Relaxed structures from a DFT study of Cu at the coincidence interface of Rh(111) with TiN(001)

They can include metastable forms and reference structures, such as a clean host or a free molecule. Learned potentials proposed many of the starting structures, and made any amorphous part.

A periodic cell (CuN44Rh95Ti44), relaxed in r2SCAN with the first 38 atoms held:
184
Lattice="-2.6874 9.3093 0 -10.7495 0 0 0.4083 1.3822 21.9983" pbc="T T T"
N -6.881 10.196 18.382
Ti -6.222 1.343 18.542
N -8.317 1.757 18.542
N -1.761 2.547 18.546
Ti -3.831 2.932 18.534
N -5.904 3.469 18.491
Ti -7.936 3.831 18.547
N -10.029 4.297 18.529
N -3.457 5.067 18.523
Ti -5.543 5.539 18.524
N -7.606 6.022 18.494
N -11.761 6.814 18.474
N -5.158 7.612 18.507
Ti -7.256 8.15 18.543
N -9.307 8.539 18.509
Ti -4.852 9.744 18.547
Ti -10.439 2.173 18.62
Ti -1.404 4.754 18.635
Ti -9.648 6.369 18.592
Ti -3.11 7.27 18.577
Ti -11.348 8.917 18.623
N -2.752 9.334 18.558
Rh -2.211 2.111 20.636
Rh -3.568 4.478 20.612
Rh -7.611 6.613 20.608
Rh -4.902 6.829 20.635
Rh -8.946 8.991 20.632
Rh -7.676 2.021 20.659
Rh -6.253 4.283 20.658
Rh -3.489 9.085 20.696
Rh -4.891 2.052 20.825
Rh -9.053 4.38 20.77
Rh -6.227 9.084 20.819
Rh -2.175 6.724 20.885
Rh -10.283 2.064 21.022
Rh -0.878 4.394 21.004
Rh -10.323 6.718 20.964
Rh -11.631 9.037 21.001
Rh -6.684 4.534 0.9
Rh -8.044 2.219 0.96
Rh -5.34 2.23 0.96
Rh -2.682 2.234 1.024
Rh -9.36 4.556 1.043
Rh -4.012 4.584 0.958
Rh -8.045 6.859 0.952
Rh -5.331 6.903 0.981
Rh -9.398 9.189 0.957
Rh -6.685 9.22 0.988
Rh -10.695 6.899 1.119
Rh -2.652 6.874 1.102
Rh -12.033 9.221 1.144
Rh -4.011 9.209 1.063
Rh -10.693 2.23 1.156
Rh -1.298 4.548 1.154
Rh -5.356 3.777 3.137
Rh -6.695 6.095 3.147
Rh -4.023 1.45 3.173
Rh -1.325 1.446 3.232
Rh -6.685 1.452 3.181
Rh -8.012 3.781 3.193
Rh -2.682 3.777 3.217
Rh -9.346 6.109 3.245
Rh -4.027 6.105 3.193
Rh -8.037 8.428 3.184
Rh -5.369 8.429 3.187
Rh -2.649 8.427 3.248
Rh -9.339 1.461 3.28
Rh -10.69 3.786 3.28
Rh -12.043 6.104 3.271
Rh -10.688 8.439 3.276
Rh -10.705 0.681 5.405
Rh -5.367 0.673 5.407
Rh -2.671 0.666 5.366
Rh -6.702 2.997 5.427
Rh -4.025 3.002 5.371
Rh -1.309 3.005 5.385
Rh -5.371 5.33 5.361
Rh -2.659 5.324 5.369
Rh -4.001 7.648 5.368
Rh -12.038 7.661 5.447
Rh -6.716 7.656 5.385
Rh -8.013 0.678 5.486
Rh -9.357 3.018 5.466
Rh -10.696 5.345 5.467
Rh -8.032 5.331 5.453
Rh -9.365 7.659 5.497
Rh -2.658 2.222 7.497
Rh -4.011 4.563 7.494
Cu -1.309 4.555 7.516
Rh -5.354 6.896 7.507
Rh -2.651 6.861 7.527
Rh -3.996 9.196 7.515
Rh -10.72 2.241 7.557
Rh -5.359 2.212 7.587
Rh -6.692 4.544 7.614
Rh -12.065 9.218 7.625
Rh -6.707 9.22 7.555
Rh -8 2.235 7.734
Rh -9.342 4.573 7.711
Rh -10.713 6.914 7.702
Rh -8.032 6.885 7.69
Rh -9.362 9.198 7.779
Rh -1.304 1.448 9.722
Rh -3.948 1.468 9.717
Rh -10.804 3.781 9.726
Rh -5.279 3.776 9.742
Rh -2.63 3.782 9.661
Rh -12.125 6.036 9.737
Rh -4.011 6.091 9.69
Rh -5.329 8.425 9.69
Rh -9.445 1.447 9.793
Rh -6.626 6.078 9.787
Rh -2.694 8.41 9.762
Rh -7.938 8.386 10.019
Rh -10.809 8.475 10.038
Rh -6.633 1.431 10.075
Rh -8.037 3.766 10.09
Rh -9.437 6.12 10.085
Ti -1.751 2.619 11.994
Ti -3.45 5.066 11.97
Ti -5.118 7.573 12.015
Ti -4.139 0.836 12.083
Ti -8.371 1.749 12.118
Ti -5.879 3.419 12.109
Ti -10.079 4.253 12.084
Ti -7.604 5.963 12.12
Ti -11.815 6.849 12.064
Ti -2.753 9.445 12.071
N -6.276 1.324 12.19
N -7.978 3.849 12.207
N -9.681 6.365 12.196
N -7.254 8.079 12.168
Ti -9.333 8.52 12.167
N -11.386 8.914 12.172
N -10.433 2.184 12.315
N -3.81 2.996 12.308
N -1.389 4.698 12.316
N -5.518 5.519 12.292
N -3.085 7.223 12.294
N -4.791 9.774 12.287
N -6.873 10.192 14.245
Ti -6.273 1.324 14.293
N -8.346 1.734 14.274
Ti -10.43 2.167 14.33
N -1.744 2.58 14.311
Ti -3.802 2.995 14.289
N -5.898 3.425 14.269
Ti -7.986 3.855 14.311
N -10.059 4.278 14.285
Ti -1.385 4.715 14.296
N -3.451 5.114 14.309
Ti -5.519 5.539 14.296
N -7.611 5.966 14.264
Ti -9.698 6.374 14.295
N -11.765 6.815 14.271
Ti -3.092 7.238 14.29
N -5.163 7.653 14.266
Ti -7.238 8.078 14.288
N -9.324 8.504 14.26
Ti -11.409 8.916 14.311
N -2.72 9.352 14.283
Ti -4.782 9.764 14.288
N -6.269 1.323 16.414
Ti -8.348 1.733 16.409
Ti -1.74 2.581 16.443
N -3.818 3.002 16.436
Ti -5.901 3.447 16.386
N -7.977 3.859 16.432
Ti -10.053 4.275 16.437
Ti -3.442 5.104 16.443
N -5.528 5.543 16.435
Ti -7.615 6.001 16.39
N -9.685 6.399 16.431
Ti -11.763 6.815 16.433
Ti -5.159 7.634 16.403
N -7.241 8.087 16.415
Ti -9.323 8.524 16.376
N -11.398 8.936 16.449
Ti -2.722 9.352 16.431
N -4.795 9.764 16.439
Ti -6.869 10.185 16.36
N -10.418 2.158 16.48
N -1.376 4.689 16.476
N -3.086 7.228 16.456

A periodic cell (CuN44Rh95Ti44), relaxed in r2SCAN with the first 38 atoms held:
184
Lattice="-2.6874 9.3093 0 -10.7495 0 0 0.4083 1.3822 21.9983" pbc="T T T"
N -6.881 10.196 18.382
Ti -6.222 1.343 18.542
N -8.317 1.757 18.542
N -1.761 2.547 18.546
Ti -3.831 2.932 18.534
N -5.904 3.469 18.491
Ti -7.936 3.831 18.547
N -10.029 4.297 18.529
N -3.457 5.067 18.523
Ti -5.543 5.539 18.524
N -7.606 6.022 18.494
N -11.761 6.814 18.474
N -5.158 7.612 18.507
Ti -7.256 8.15 18.543
N -9.307 8.539 18.509
Ti -4.852 9.744 18.547
Ti -10.439 2.173 18.62
Ti -1.404 4.754 18.635
Ti -9.648 6.369 18.592
Ti -3.11 7.27 18.577
Ti -11.348 8.917 18.623
N -2.752 9.334 18.558
Rh -2.211 2.111 20.636
Rh -3.568 4.478 20.612
Rh -7.611 6.613 20.608
Rh -4.902 6.829 20.635
Rh -8.946 8.991 20.632
Rh -7.676 2.021 20.659
Rh -6.253 4.283 20.658
Rh -3.489 9.085 20.696
Rh -4.891 2.052 20.825
Rh -9.053 4.38 20.77
Rh -6.227 9.084 20.819
Rh -2.175 6.724 20.885
Rh -10.283 2.064 21.022
Rh -0.878 4.394 21.004
Rh -10.323 6.718 20.964
Rh -11.631 9.037 21.001
Rh -6.684 4.536 0.91
Rh -8.039 6.863 0.943
Rh -8.04 2.221 0.957
Rh -5.337 2.232 0.959
Rh -2.679 2.235 1.024
Rh -9.358 4.561 1.042
Rh -4.005 4.586 0.967
Rh -5.334 6.906 0.973
Rh -9.395 9.191 0.96
Rh -6.682 9.223 0.988
Rh -10.69 6.9 1.118
Rh -2.649 6.881 1.109
Rh -12.03 9.225 1.142
Rh -4.011 9.206 1.055
Rh -10.69 2.231 1.157
Rh -1.294 4.551 1.15
Rh -5.355 3.78 3.134
Rh -6.681 1.456 3.182
Rh -4.019 1.452 3.174
Rh -1.32 1.45 3.233
Rh -8.008 3.783 3.193
Rh -2.681 3.781 3.214
Rh -9.343 6.113 3.244
Rh -6.691 6.101 3.15
Rh -4.026 6.107 3.194
Rh -8.034 8.43 3.184
Rh -5.363 8.435 3.187
Rh -2.648 8.433 3.246
Rh -9.337 1.464 3.281
Rh -10.683 3.784 3.277
Rh -12.038 6.109 3.267
Rh -10.685 8.445 3.274
Rh -10.7 0.686 5.407
Rh -5.365 0.677 5.412
Rh -2.664 0.673 5.372
Rh -6.695 3.002 5.43
Rh -4.022 3.005 5.364
Rh -1.306 3.007 5.379
Rh -8.026 5.334 5.448
Rh -5.367 5.331 5.365
Rh -2.648 5.33 5.37
Rh -12.034 7.675 5.441
Rh -6.71 7.665 5.382
Rh -3.997 7.652 5.365
Rh -8.014 0.688 5.488
Rh -9.345 3.02 5.464
Rh -10.687 5.342 5.46
Rh -9.361 7.665 5.497
Cu -10.704 2.237 7.529
Rh -2.652 2.229 7.498
Rh -3.997 4.572 7.495
Rh -1.303 4.552 7.533
Rh -5.352 6.903 7.512
Rh -2.648 6.874 7.526
Rh -3.993 9.195 7.511
Rh -5.347 2.225 7.586
Rh -6.687 4.557 7.608
Rh -12.057 9.228 7.619
Rh -6.703 9.213 7.557
Rh -7.985 2.24 7.73
Rh -9.346 4.583 7.706
Rh -10.707 6.91 7.705
Rh -8.03 6.877 7.693
Rh -9.354 9.205 7.784
Rh -3.94 1.466 9.717
Rh -1.283 1.468 9.672
Rh -10.77 3.728 9.718
Rh -5.276 3.785 9.737
Rh -2.642 3.772 9.7
Rh -4.007 6.103 9.694
Rh -5.32 8.438 9.703
Rh -2.69 8.426 9.746
Rh -9.454 1.481 9.767
Rh -12.128 6.074 9.763
Rh -6.626 6.086 9.788
Rh -7.93 8.396 10.02
Rh -10.807 8.477 10.031
Rh -6.624 1.432 10.08
Rh -8.043 3.777 10.081
Rh -9.426 6.137 10.094
Ti -1.753 2.607 11.979
Ti -3.441 5.074 11.965
Ti -5.122 7.57 12.018
Ti -4.138 0.834 12.088
Ti -8.375 1.737 12.096
Ti -5.876 3.418 12.102
Ti -10.093 4.269 12.078
Ti -7.605 5.959 12.123
Ti -11.81 6.849 12.088
Ti -2.763 9.429 12.087
N -6.277 1.323 12.19
N -7.979 3.849 12.202
N -9.684 6.367 12.198
N -7.256 8.077 12.17
Ti -9.333 8.519 12.169
N -11.389 8.916 12.178
N -10.433 2.171 12.294
N -3.813 2.993 12.309
N -1.385 4.69 12.327
N -5.517 5.516 12.293
N -3.089 7.224 12.302
N -4.793 9.772 12.296
N -6.875 10.191 14.247
Ti -6.277 1.327 14.291
N -8.348 1.735 14.27
Ti -10.431 2.17 14.323
N -1.744 2.577 14.312
Ti -3.798 2.995 14.286
N -5.899 3.424 14.269
Ti -7.988 3.848 14.305
N -10.059 4.276 14.283
Ti -1.387 4.711 14.301
N -3.451 5.112 14.311
Ti -5.522 5.535 14.296
N -7.612 5.964 14.264
Ti -9.695 6.369 14.299
N -11.766 6.814 14.275
Ti -3.094 7.234 14.296
N -5.165 7.651 14.27
Ti -7.24 8.078 14.289
N -9.325 8.504 14.261
Ti -11.408 8.921 14.313
N -2.721 9.35 14.285
Ti -4.786 9.759 14.294
N -6.27 1.323 16.413
Ti -8.349 1.733 16.409
Ti -1.739 2.579 16.444
N -3.819 3.001 16.436
Ti -5.901 3.447 16.386
N -7.977 3.858 16.43
Ti -10.053 4.273 16.437
Ti -3.443 5.102 16.446
N -5.528 5.542 16.436
Ti -7.615 5.999 16.39
N -9.685 6.398 16.433
Ti -11.761 6.816 16.433
Ti -5.16 7.633 16.405
N -7.242 8.086 16.416
Ti -9.324 8.524 16.376
Ti -2.722 9.353 16.428
N -4.795 9.765 16.441
Ti -6.871 10.185 16.36
N -10.418 2.157 16.478
N -1.375 4.687 16.477
N -3.087 7.227 16.458
N -11.398 8.936 16.451

A periodic cell (CuN44Rh95Ti44), relaxed in r2SCAN with the first 38 atoms held:
184
Lattice="-2.6874 9.3093 0 -10.7495 0 0 0.4083 1.3822 21.9983" pbc="T T T"
N -6.881 10.196 18.382
Ti -6.222 1.343 18.542
N -8.317 1.757 18.542
N -1.761 2.547 18.546
Ti -3.831 2.932 18.534
N -5.904 3.469 18.491
Ti -7.936 3.831 18.547
N -10.029 4.297 18.529
N -3.457 5.067 18.523
Ti -5.543 5.539 18.524
N -7.606 6.022 18.494
N -11.761 6.814 18.474
N -5.158 7.612 18.507
Ti -7.256 8.15 18.543
N -9.307 8.539 18.509
Ti -4.852 9.744 18.547
Ti -10.439 2.173 18.62
Ti -1.404 4.754 18.635
Ti -9.648 6.369 18.592
Ti -3.11 7.27 18.577
Ti -11.348 8.917 18.623
N -2.752 9.334 18.558
Rh -2.211 2.111 20.636
Rh -3.568 4.478 20.612
Rh -7.611 6.613 20.608
Rh -4.902 6.829 20.635
Rh -8.946 8.991 20.632
Rh -7.676 2.021 20.659
Rh -6.253 4.283 20.658
Rh -3.489 9.085 20.696
Rh -4.891 2.052 20.825
Rh -9.053 4.38 20.77
Rh -6.227 9.084 20.819
Rh -2.175 6.724 20.885
Rh -10.283 2.064 21.022
Rh -0.878 4.394 21.004
Rh -10.323 6.718 20.964
Rh -11.631 9.037 21.001
Rh -6.686 4.53 0.898
Rh -8.045 6.854 0.938
Rh -8.047 2.215 0.956
Rh -5.341 2.227 0.957
Rh -2.683 2.227 1.031
Rh -4.014 4.581 0.958
Rh -5.339 6.9 0.975
Rh -9.401 9.182 0.956
Rh -6.686 9.215 0.986
Rh -9.365 4.555 1.05
Rh -10.697 6.893 1.119
Rh -2.655 6.868 1.102
Rh -12.037 9.216 1.144
Rh -4.013 9.195 1.055
Rh -10.692 2.22 1.161
Rh -1.301 4.542 1.152
Rh -5.361 3.769 3.134
Rh -6.7 6.087 3.147
Rh -6.69 1.442 3.172
Rh -4.029 1.44 3.17
Rh -1.33 1.439 3.231
Rh -8.015 3.77 3.189
Rh -2.687 3.772 3.216
Rh -9.35 6.1 3.244
Rh -4.032 6.097 3.195
Rh -8.041 8.418 3.177
Rh -5.372 8.422 3.189
Rh -2.654 8.42 3.249
Rh -9.342 1.449 3.282
Rh -10.694 3.774 3.276
Rh -12.047 6.101 3.269
Rh -10.69 8.43 3.273
Rh -10.71 0.668 5.406
Rh -5.378 0.659 5.397
Rh -2.682 0.657 5.368
Rh -6.71 2.976 5.425
Rh -4.034 2.988 5.36
Rh -1.313 2.987 5.385
Rh -8.041 5.316 5.444
Rh -5.382 5.316 5.361
Rh -2.657 5.315 5.37
Rh -4.01 7.637 5.368
Rh -6.73 7.651 5.388
Rh -8.014 0.663 5.483
Rh -9.36 3.001 5.464
Rh -10.698 5.334 5.46
Rh -12.037 7.659 5.452
Rh -9.369 7.655 5.496
Rh -2.673 2.216 7.502
Rh -4.021 4.546 7.494
Rh -1.32 4.538 7.54
Rh -2.668 6.844 7.53
Rh -5.371 6.881 7.508
Rh -4.009 9.182 7.517
Rh -10.727 2.213 7.561
Rh -5.38 2.2 7.576
Rh -6.709 4.529 7.605
Rh -12.07 9.198 7.623
Rh -6.733 9.198 7.554
Rh -8.009 2.214 7.726
Rh -9.358 4.561 7.712
Rh -10.711 6.898 7.713
Rh -8.042 6.867 7.694
Cu -9.375 9.189 7.822
Rh -3.982 1.438 9.688
Rh -1.321 1.421 9.741
Rh -2.67 3.747 9.711
Rh -5.301 3.76 9.728
Rh -4.029 6.074 9.693
Rh -5.34 8.408 9.686
Rh -9.444 1.42 9.78
Rh -10.806 3.731 9.752
Rh -1.399 6.046 9.767
Rh -6.641 6.053 9.782
Rh -2.714 8.39 9.767
Rh -10.844 8.422 10.041
Rh -7.918 8.353 10.041
Rh -6.655 1.426 10.084
Rh -8.066 3.752 10.086
Rh -9.445 6.114 10.093
Ti -1.733 2.633 12.004
Ti -3.436 5.083 11.972
Ti -5.108 7.58 12.015
Ti -4.131 0.841 12.09
Ti -8.375 1.756 12.12
Ti -5.875 3.419 12.091
Ti -10.077 4.27 12.099
Ti -7.604 5.97 12.127
Ti -11.805 6.853 12.087
Ti -2.745 9.45 12.083
N -6.271 1.32 12.192
N -7.972 3.856 12.207
N -9.679 6.369 12.202
N -7.255 8.089 12.162
Ti -9.339 8.54 12.162
N -11.383 8.929 12.183
N -10.425 2.187 12.321
N -3.807 2.999 12.304
N -1.382 4.707 12.333
N -5.513 5.524 12.289
N -3.083 7.233 12.299
N -4.787 9.781 12.283
N -6.87 10.198 14.245
Ti -6.27 1.331 14.293
N -8.343 1.741 14.277
Ti -10.428 2.176 14.335
N -1.74 2.586 14.312
Ti -3.798 3.003 14.286
N -5.895 3.43 14.268
Ti -7.979 3.857 14.312
N -10.055 4.284 14.29
Ti -1.383 4.722 14.306
N -3.448 5.119 14.311
Ti -5.519 5.544 14.292
N -7.608 5.971 14.264
Ti -9.692 6.381 14.3
N -11.762 6.822 14.276
Ti -3.091 7.245 14.295
N -5.161 7.659 14.267
Ti -7.237 8.084 14.287
N -9.322 8.511 14.261
Ti -11.406 8.925 14.318
N -2.718 9.358 14.287
Ti -4.78 9.768 14.29
N -6.267 1.326 16.414
Ti -8.345 1.736 16.411
Ti -1.74 2.583 16.445
N -3.818 3.005 16.435
Ti -5.898 3.451 16.387
N -7.975 3.861 16.433
Ti -10.051 4.278 16.44
Ti -3.443 5.107 16.445
N -5.526 5.545 16.434
Ti -7.613 6.003 16.389
N -9.683 6.402 16.433
Ti -11.76 6.819 16.434
Ti -5.158 7.636 16.403
N -7.24 8.09 16.414
Ti -9.321 8.528 16.379
Ti -2.721 9.355 16.432
N -4.794 9.767 16.439
Ti -6.867 10.189 16.358
N -10.416 2.161 16.483
N -1.374 4.692 16.479
N -3.086 7.231 16.457
N -11.396 8.94 16.452

A periodic cell (CuN44Rh95Ti44), relaxed in r2SCAN with the first 38 atoms held:
184
Lattice="-2.6874 9.3093 0 -10.7495 0 0 0.4083 1.3822 21.9983" pbc="T T T"
N -6.881 10.196 18.382
Ti -6.222 1.343 18.542
N -8.317 1.757 18.542
N -1.761 2.547 18.546
Ti -3.831 2.932 18.534
N -5.904 3.469 18.491
Ti -7.936 3.831 18.547
N -10.029 4.297 18.529
N -3.457 5.067 18.523
Ti -5.543 5.539 18.524
N -7.606 6.022 18.494
N -11.761 6.814 18.474
N -5.158 7.612 18.507
Ti -7.256 8.15 18.543
N -9.307 8.539 18.509
Ti -4.852 9.744 18.547
Ti -10.439 2.173 18.62
Ti -1.404 4.754 18.635
Ti -9.648 6.369 18.592
Ti -3.11 7.27 18.577
Ti -11.348 8.917 18.623
N -2.752 9.334 18.558
Rh -2.211 2.111 20.636
Rh -3.568 4.478 20.612
Rh -7.611 6.613 20.608
Rh -4.902 6.829 20.635
Rh -8.946 8.991 20.632
Rh -7.676 2.021 20.659
Rh -6.253 4.283 20.658
Rh -3.489 9.085 20.696
Rh -4.891 2.052 20.825
Rh -9.053 4.38 20.77
Rh -6.227 9.084 20.819
Rh -2.175 6.724 20.885
Rh -10.283 2.064 21.022
Rh -0.878 4.394 21.004
Rh -10.323 6.718 20.964
Rh -11.631 9.037 21.001
Rh -6.692 4.532 0.901
Rh -8.051 6.856 0.94
Rh -8.053 2.215 0.957
Rh -5.347 2.228 0.961
Rh -2.688 2.233 1.025
Rh -9.371 4.554 1.047
Rh -4.02 4.581 0.962
Rh -5.343 6.901 0.975
Rh -9.407 9.185 0.955
Rh -6.692 9.217 0.988
Rh -10.703 6.894 1.122
Rh -2.66 6.869 1.103
Rh -12.043 9.219 1.146
Rh -4.02 9.201 1.055
Rh -10.702 2.226 1.159
Rh -1.307 4.546 1.156
Rh -5.372 3.77 3.142
Rh -6.708 6.092 3.147
Rh -6.699 1.446 3.174
Rh -4.036 1.443 3.172
Rh -1.337 1.442 3.234
Rh -8.024 3.775 3.188
Rh -2.694 3.771 3.222
Rh -9.36 6.105 3.244
Rh -4.042 6.099 3.195
Rh -8.051 8.422 3.178
Rh -5.38 8.426 3.187
Rh -2.666 8.425 3.246
Rh -9.352 1.453 3.287
Rh -10.698 3.779 3.281
Rh -12.056 6.108 3.276
Rh -10.7 8.436 3.275
Rh -10.72 0.674 5.413
Rh -5.39 0.667 5.402
Rh -2.69 0.659 5.368
Rh -6.719 2.991 5.414
Rh -4.047 2.991 5.367
Rh -1.323 2.995 5.385
Rh -8.055 5.322 5.446
Rh -5.391 5.323 5.365
Rh -2.674 5.316 5.373
Rh -4.02 7.642 5.367
Rh -12.057 7.658 5.44
Rh -6.737 7.651 5.379
Rh -8.032 0.671 5.495
Rh -9.37 3.002 5.476
Rh -10.713 5.335 5.467
Rh -9.387 7.655 5.498
Rh -2.683 2.217 7.504
Rh -1.339 4.541 7.544
Rh -4.032 4.555 7.499
Rh -5.381 6.889 7.503
Rh -2.677 6.86 7.53
Rh -6.737 9.209 7.544
Rh -4.021 9.189 7.522
Rh -10.748 2.211 7.582
Rh -5.387 2.215 7.578
Rh -6.721 4.535 7.602
Rh -12.094 9.204 7.627
Rh -8.023 2.229 7.73
Rh -9.375 4.556 7.725
Rh -10.735 6.898 7.711
Rh -8.061 6.867 7.685
Rh -9.392 9.197 7.788
Rh -1.355 1.421 9.747
Cu -9.457 1.454 9.726
Rh -3.992 1.456 9.705
Rh -5.324 3.778 9.733
Rh -2.681 3.754 9.717
Rh -4.044 6.094 9.698
Rh -5.367 8.413 9.685
Rh -10.828 3.745 9.754
Rh -6.665 6.068 9.778
Rh -1.42 6.062 9.767
Rh -2.737 8.409 9.767
Rh -7.972 8.377 10.012
Rh -10.855 8.506 10.047
Rh -6.661 1.425 10.068
Rh -8.103 3.744 10.09
Rh -9.471 6.118 10.097
Ti -1.724 2.631 12.02
Ti -3.433 5.086 11.97
Ti -5.114 7.577 12.008
Ti -4.127 0.837 12.077
Ti -5.871 3.416 12.091
Ti -10.064 4.262 12.092
Ti -7.601 5.967 12.118
Ti -11.799 6.846 12.083
Ti -2.744 9.427 12.082
N -6.269 1.327 12.187
Ti -8.372 1.747 12.195
N -7.968 3.852 12.205
N -9.678 6.371 12.2
N -7.25 8.081 12.168
Ti -9.331 8.537 12.165
N -11.387 8.934 12.167
N -10.4 2.157 12.306
N -3.8 3.001 12.304
N -1.376 4.705 12.332
N -5.509 5.521 12.297
N -3.083 7.226 12.304
N -4.784 9.776 12.275
N -6.866 10.196 14.244
Ti -6.254 1.327 14.292
N -8.336 1.739 14.279
Ti -10.431 2.176 14.338
N -1.735 2.582 14.304
Ti -3.793 3.003 14.284
N -5.891 3.427 14.27
Ti -7.975 3.864 14.311
N -10.051 4.279 14.286
Ti -1.379 4.721 14.303
N -3.445 5.117 14.312
Ti -5.515 5.54 14.292
N -7.606 5.969 14.263
Ti -9.689 6.377 14.299
N -11.76 6.819 14.275
Ti -3.091 7.238 14.294
N -5.159 7.656 14.268
Ti -7.234 8.079 14.286
N -9.319 8.509 14.26
Ti -11.406 8.918 14.316
N -2.717 9.353 14.287
Ti -4.78 9.763 14.287
N -6.264 1.325 16.415
Ti -8.344 1.735 16.399
Ti -1.737 2.581 16.442
N -3.816 3.004 16.435
Ti -5.895 3.449 16.389
N -7.973 3.861 16.432
Ti -10.05 4.277 16.439
Ti -3.441 5.105 16.447
N -5.525 5.544 16.436
Ti -7.611 6.002 16.392
N -9.682 6.401 16.433
Ti -11.759 6.819 16.435
Ti -5.157 7.636 16.405
N -7.238 8.089 16.415
Ti -9.319 8.526 16.377
Ti -2.72 9.354 16.429
N -4.793 9.766 16.438
Ti -6.864 10.186 16.359
N -10.415 2.158 16.482
N -1.372 4.691 16.478
N -3.085 7.229 16.458
N -11.395 8.937 16.451

A periodic cell (CuN44Rh95Ti44), relaxed in r2SCAN with the first 38 atoms held:
184
Lattice="-2.6874 9.3093 0 -10.7495 0 0 0.4083 1.3822 21.9983" pbc="T T T"
N -6.881 10.196 18.382
Ti -6.222 1.343 18.542
N -8.317 1.757 18.542
N -1.761 2.547 18.546
Ti -3.831 2.932 18.534
N -5.904 3.469 18.491
Ti -7.936 3.831 18.547
N -10.029 4.297 18.529
N -3.457 5.067 18.523
Ti -5.543 5.539 18.524
N -7.606 6.022 18.494
N -11.761 6.814 18.474
N -5.158 7.612 18.507
Ti -7.256 8.15 18.543
N -9.307 8.539 18.509
Ti -4.852 9.744 18.547
Ti -10.439 2.173 18.62
Ti -1.404 4.754 18.635
Ti -9.648 6.369 18.592
Ti -3.11 7.27 18.577
Ti -11.348 8.917 18.623
N -2.752 9.334 18.558
Rh -2.211 2.111 20.636
Rh -3.568 4.478 20.612
Rh -7.611 6.613 20.608
Rh -4.902 6.829 20.635
Rh -8.946 8.991 20.632
Rh -7.676 2.021 20.659
Rh -6.253 4.283 20.658
Rh -3.489 9.085 20.696
Rh -4.891 2.052 20.825
Rh -9.053 4.38 20.77
Rh -6.227 9.084 20.819
Rh -2.175 6.724 20.885
Rh -10.283 2.064 21.022
Rh -0.878 4.394 21.004
Rh -10.323 6.718 20.964
Rh -11.631 9.037 21.001
Rh -6.7 4.522 0.903
Rh -8.057 6.842 0.94
Rh -8.059 2.205 0.959
Rh -5.355 2.216 0.964
Rh -2.693 2.22 1.025
Rh -4.025 4.571 0.96
Rh -5.351 6.889 0.977
Rh -9.413 9.173 0.953
Rh -6.699 9.207 0.991
Rh -9.377 4.54 1.055
Rh -10.709 6.882 1.127
Rh -2.665 6.86 1.104
Rh -4.024 9.19 1.054
Rh -10.709 2.214 1.162
Rh -1.311 4.534 1.156
Rh -12.05 9.208 1.15
Rh -5.377 3.756 3.136
Rh -6.707 1.428 3.176
Rh -4.043 1.428 3.178
Rh -1.345 1.425 3.239
Rh -8.033 3.755 3.2
Rh -2.704 3.756 3.221
Rh -6.717 6.077 3.154
Rh -4.046 6.083 3.197
Rh -8.06 8.405 3.175
Rh -5.385 8.411 3.185
Rh -9.361 1.436 3.289
Rh -10.711 3.76 3.291
Rh -12.065 6.087 3.276
Rh -9.37 6.085 3.25
Rh -10.71 8.417 3.282
Rh -2.672 8.409 3.252
Rh -5.397 0.643 5.402
Rh -2.699 0.638 5.373
Rh -10.733 0.652 5.419
Rh -6.733 2.966 5.414
Rh -4.054 2.966 5.373
Rh -1.337 2.97 5.396
Rh -5.398 5.294 5.363
Rh -2.68 5.296 5.378
Rh -6.743 7.62 5.365
Rh -4.028 7.62 5.371
Rh -8.04 0.648 5.498
Rh -9.385 2.979 5.487
Rh -10.726 5.314 5.477
Rh -8.065 5.298 5.454
Rh -12.067 7.642 5.455
Rh -9.393 7.631 5.501
Rh -2.701 2.183 7.531
Rh -4.042 4.523 7.501
Rh -2.69 6.834 7.539
Rh -5.393 6.858 7.498
Rh -6.744 9.168 7.528
Rh -4.038 9.165 7.527
Rh -10.769 2.188 7.594
Rh -5.395 2.183 7.579
Rh -6.731 4.504 7.597
Rh -1.355 4.509 7.554
Rh -12.097 9.181 7.64
Rh -8.037 2.2 7.744
Rh -9.387 4.533 7.73
Rh -8.07 6.841 7.692
Rh -10.744 6.869 7.716
Rh -9.387 9.17 7.785
Cu -4.028 1.403 9.606
Rh -5.335 3.743 9.718
Rh -2.711 3.737 9.73
Rh -4.063 6.055 9.701
Rh -5.38 8.383 9.668
Rh -9.499 1.397 9.817
Rh -1.388 1.378 9.808
Rh -10.851 3.711 9.773
Rh -6.665 6.031 9.778
Rh -1.436 6.022 9.78
Rh -2.747 8.37 9.787
Rh -7.957 8.35 10.005
Rh -10.845 8.432 10.045
Rh -6.632 1.387 10.09
Rh -8.091 3.724 10.092
Rh -9.469 6.088 10.097
Ti -1.713 2.659 12.042
Ti -3.43 5.099 11.992
Ti -5.105 7.588 11.993
Ti -8.363 1.761 12.112
Ti -5.871 3.426 12.091
Ti -10.062 4.274 12.109
Ti -7.596 5.982 12.114
Ti -11.794 6.847 12.089
Ti -2.734 9.454 12.11
Ti -4.112 0.868 12.19
N -6.26 1.334 12.189
N -7.961 3.864 12.207
N -9.67 6.38 12.203
N -7.242 8.1 12.159
Ti -9.325 8.544 12.161
N -11.371 8.922 12.178
N -4.778 9.801 12.228
N -10.408 2.195 12.323
N -3.797 2.996 12.276
N -1.371 4.72 12.335
N -5.506 5.532 12.292
N -3.075 7.241 12.297
N -6.862 10.203 14.237
Ti -6.269 1.336 14.287
N -8.335 1.745 14.275
Ti -10.416 2.182 14.339
N -1.733 2.593 14.305
Ti -3.794 3.022 14.293
N -5.887 3.436 14.266
Ti -7.97 3.862 14.312
N -10.045 4.29 14.291
Ti -1.373 4.73 14.313
N -3.442 5.126 14.303
Ti -5.516 5.554 14.289
N -7.601 5.977 14.264
Ti -9.684 6.386 14.302
N -11.756 6.827 14.278
Ti -3.087 7.248 14.292
N -5.154 7.668 14.262
Ti -7.226 8.081 14.28
N -9.313 8.515 14.261
Ti -11.398 8.926 14.314
N -2.71 9.363 14.283
Ti -4.769 9.773 14.293
Ti -6.862 10.193 16.338
N -6.265 1.33 16.412
Ti -8.341 1.738 16.413
Ti -1.737 2.585 16.439
N -3.815 3.008 16.433
Ti -5.895 3.455 16.387
N -7.971 3.864 16.433
Ti -10.046 4.28 16.439
Ti -3.441 5.107 16.442
N -5.523 5.548 16.434
Ti -7.608 6.006 16.392
N -9.68 6.405 16.434
Ti -11.756 6.823 16.436
Ti -5.155 7.638 16.404
N -7.236 8.09 16.413
Ti -9.317 8.528 16.38
Ti -2.72 9.358 16.425
N -4.79 9.769 16.433
N -10.412 2.163 16.482
N -1.371 4.695 16.479
N -3.083 7.233 16.456
N -11.392 8.941 16.45
